Calculated properties

Calculations on a Zr-on-Bi substitution in Bi1 S4 Tl2 Y1 (space group P2/m) (1 out of 4) with PET-OMAD-S (machine-learned potential) yield an energy of substitution of -3.18 eV. Calculations on a Ge-on-Si substitution in andalusite (Al₂SiO₅) (1 out of 4) with r2SCAN yield an energy of substitution of 3.76 eV. Calculations on an Al-on-Cd substitution (site 3 of 3) in Cd3 Ga2 Hf1 O8 (space group P1) (1 out of 6) with HSE06 yield an energy of substitution of -4.04 eV. With LDA, we obtain for a Ta-on-Hf substitution in Ba1 Hf1 N2 (space group P4/nmm) (1 out of 8) (remark: doubtful: it includes the strain energy of another functional's geometry) an energy of substitution of 1.32 eV. With r2SCAN+D3(BJ)-ATM+SOC, we obtain for P substituting for C (site 1 of 8) in Zr3NbSi4C8 (space group Pm) (1 in 16) (remark: doubtful: it includes the strain energy of another functional's geometry) an energy of substitution of 1.17 eV. Calculations on Sb substituting for Se (site 1 of 3) in PdGeSe3 (space group C2/m) (1 in 18) with rVV10 yield an energy of substitution of 1.00 eV. Calculations on a Cd-on-Tl substitution (site 1 of 2) in Sb1 Sc1 Te4 Tl2 (space group P2/m) (1 out of 8) with HSE06 (remark: doubtful: it includes the strain energy of another functional's geometry) yield an energy of substitution of 0.76 eV. With HSE06, we obtain for Si substituting for In in InGaAlSb3 (space group P2) (1 in 4) (remark: doubtful: it includes the strain energy of another functional's geometry) an energy of substitution of 1.61 eV. With PET-OMAD-S (machine-learned potential), we obtain for a Sc-on-Zr substitution in Al3 Au2 Hf2 Rh1 Zr1 (space group Amm2) (1 out of 4) an energy of substitution of -0.13 eV. With PBEsol, we obtain for a Co-on-Ni substitution (4-fold site) in Ga4 Ni3 Rh1 Y2 (space group C222) (1 out of 9) an energy of substitution of 0.40 eV. Calculations on a Hg-on-Al substitution (site 2 of 2) in Al1 Ga2 N3 (space group Pm) (1 out of 8) with PBEsol yield an energy of substitution of 6.66 eV. With LDA, we obtain for a Cl-on-S substitution (next to 2 Hf and 1 Sn) in Hf1 S4 Sn1 (space group C2/m) (1 out of 24) (remark: doubtful: it includes the strain energy of another functional's geometry) an energy of substitution of -1.45 eV.